Calculated properties

rev-vdW-DF2 gives 2H-VSe₂ a mean atomic volume of 20.1 Å3/atom.
r2SCAN predicts that the magnesium titanium nitride MgTi₃N₄ in Cmmm has a calculated band gap of 0.00 eV.
r2SCAN+rVV10 predicts that In4Al4SbAs7 in P2221 has an enthalpy of formation of -0.43 eV/atom.
r2SCAN predicts that NbO(PO₄) in P2₁/c has a B_0 of 58 GPa.
r2SCAN+rVV10 gives Ba₁₂Ga₃AlTe₂O₂₄ in Amm2 a calculated band gap of 2.94 eV.
r2SCAN+U predicts that the chromium titanium vanadium oxide CrTi₁₆V₇O₄₀ in P1 has an enthalpy of formation of -3.03 eV/atom.
r2SCAN gives the Ti-Mo-Co-Al compound Ti₄Mo₂CoAl in R-3m a mean atomic volume of 15.0 Å3/atom.
r2SCAN+rVV10 predicts that the K-Ba-Pt-Bi compound KBa₅PtBi₂ in Immm (spin polarisation off) has a D_calc of 6.12 g cm⁻³, a cohesive energy (E_coh) of 3.34 eV/atom and a Fermi-level density of states of 0.552 per eV per atom.